Computed values

r²SCAN predicts that cubic Zr3GeO8 [P-43m, No. 215] has a max. k_t² of 0.9 %, a largest d_33 over all crystal orientations of 4.2 pC/N, a highest longitudinal piezoelectric stress constant of 0.75 C/m2, a max. clamped-film piezoelectric constant e31,f of 0.85 C/m2, a maximum piezoelectric voltage constant g_33 of 23.0 mV m/N and a highest thin-film figure of merit for energy harvesting (e31,f²/ε) of 4.0 GPa.

r²SCAN predicts that rhombohedral IrLu3SiTe2 [R3m, No. 160] has a net magnetization of 0.00 μB/atom.

r²SCAN gives orthorhombic CoMo3B3 [Cmcm, No. 63] a computed band gap E_g of 0.00 eV.

HSE06 predicts that tetragonal SnSrF4 [P4/nmm, No. 129] has a computed band gap E_g of 4.28 eV.

r2SCAN+rVV10 predicts that NaLuSe2 [R-3m] has a computed band gap E_g of 2.23 eV.

r²SCAN gives orthorhombic Ti2ZrO [Cmmm, No. 65] a formation energy per atom of -1.56 eV atom⁻¹.

r²SCAN predicts that hexagonal Ru3YB2 [P6/mmm, No. 191] has a mass density of 8.76 g cm⁻³, an energy above the lowest-energy combination of other phases of 9 meV/atom, a cohesion energy of 6.40 eV atom⁻¹ and a N(E_F) of 0.60 per eV per atom.

a calculation of masses (PBEsol's bands fitted to HSE06's, without spin-orbit coupling) predicts that cubic SnHfBa2O6 [Fm-3m, No. 225] (carriers: electrons) has a HSE06 minimum direct CB1–CB2 splitting near the CBM of 0.50 eV.

isotropic Eliashberg theory in PBEsol gives pyrite-type RhS2 a T_c (isotropic Migdal–Eliashberg) of 22.2 K.

r²SCAN gives tetragonal InLu2H2 [I4/mmm, No. 139] a phonon-limited resistivity at 300 K along the most conductive direction (r2SCAN) of 16.86 uOhm cm, a resistivity ratio of the least conductive to the most conductive direction at the r2SCAN level of 2.14, a phonon-limited resistivity at 77 K from the Ziman formula (r2SCAN) of 4.21 uOhm cm, a r2SCAN phonon-limited TCR at 300 K of 0.369 % per K, a Drude transport lifetime τ_tr at T = 300 K of 12.7 fs and an intraband plasma energy at the r2SCAN level of 4.33 eV.

Boltzmann equation in PET-MAD, on a structure that the potential relaxed and DFT didn't gives rhombohedral TaAgO3 [R-3c, No. 167] (temperature: 300) an average phonon thermal conductivity at 300 K from Boltzmann transport with an ML potential of 6.67 W/(m·K), a largest eigenvalue of the κ_l tensor at 300 K (MLIP + BTE) of 7.27 W/(m·K), a κ_L along the lowest-κ direction at 300 K (MLIP, BTE) of 6.38 W/(m·K), a ratio of maximum to minimum directional lattice thermal conductivity at 300 K from the Boltzmann transport equation with a machine learning interatomic potential of 1.14, a mean lattice contribution to the thermal conductivity at 300 K with all elements monoisotopic (Boltzmann equation, machine-learnt potential) of 6.69 W/(m·K) and a MLIP-predicted mean relative line width of the phonon modes at 300 K from the Peierls-Boltzmann equation of 3.4 %.

HSE06 predicts that NbSeBr [P63mc] has a computed minimum direct energy gap of 1.85 eV.

r²SCAN predicts that hexagonal YB3O6 [P-6c2, No. 188] has an optical dielectric constant of 2.25, a frequency of the lowest Γ-point optical mode of -41 cm^-1 and a maximum zone-center phonon frequency with LO-TO splitting of 1535 cm^-1.

r²SCAN predicts that orthorhombic RhLuC2 [Amm2, No. 38] has a mean linear thermal expansion coefficient at 300 K within the full quasi-harmonic approximation (r2SCAN) of 9.5 ppm/°C and a proportion of the positive part of the thermal expansion coefficient α at 300 K cancelled by phonons with Grüneisen parameter γ < 0, from the r2SCAN functional of 0.0 %.

r2SCAN+rVV10 predicts that monoclinic ZnNa2Te2 [C2/m, No. 12] has a formation energy per atom of -0.77 eV atom⁻¹.

r2SCAN+D4 gives monoclinic BiTeO3F [P2_1/c, No. 14] a volume per atom of 15.2 Å³/atom.

r2SCAN+rVV10 predicts that triclinic Sn3P4O12F6 [P-1, No. 2] (window: 120 400) has a frequency of the most intense Raman mode in the 120–400 cm⁻¹ range of 223 cm^-1, a dS/dΩ of the strongest Raman line within 120–400 cm⁻¹ of 66.1 10⁻⁹ per cm and steradian, a differential Raman cross-section per unit volume summed over all non-LO lines between 120 and 400 cm⁻¹ of 171.9 10⁻⁹ per cm and steradian, an integrated intensity of the strongest Raman peak between 120 and 400 cm⁻¹ relative to the whole spectrum of 17 % and a highest zone-centre vibrational wavenumber excluding the longitudinal-optical (LO) shift of 1173 cm^-1.

r2SCAN, of the electrons alone, at long wavelengths predicts that rhombohedral ScAuGeTe3 [R3m, No. 160] has a double refraction of 0.664 and an index of refraction (n) of 4.857.

r²SCAN predicts that rhombohedral BaMgC2O6 [R-3m, No. 166] has a net magnetization of 0.00 μB/atom.

r2SCAN, averaged at 300 K gives tetragonal PbCaS2 [I4_1/amd, No. 141] a mean hole effective mass m_h* of 0.28 m0.

r²SCAN gives trigonal CuLuTeSe [P3m1, No. 156] an optical dielectric constant of 10.14, a frequency of the lowest Γ-point optical mode of 70 cm^-1 and a phonon ω_max of 192 cm^-1.

r2SCAN, averaged at 300 K predicts that tetragonal CdBaGeS4 [I-4, No. 82] has a mean hole effective mass m_h* of 1.05 m0.

r2SCAN, Reuss's bound at 300 K gives hexagonal YSiB [P-6m2, No. 187] a B_R (300 K, r2SCAN) of 126 GPa.

DD-r2SCANH with spin-orbit coupling predicts that trigonal SnGe2O6 [P-31m, No. 162] has an energy by which the lowest direct gap exceeds the band gap with the DD-r2SCANH functional of 0.03 eV.